crystal; method; remark; defect segregation energy with respect to bulk NiAl (negative = bound) [eV]
diffusion of the pair of substitutional Ge and a vacancy on Ni sites along the Σ3 (111)[1-10] symmetric tilt grain boundary in CsCl-type NiAl; DFT (r2SCAN); not checked against measurements; -1.35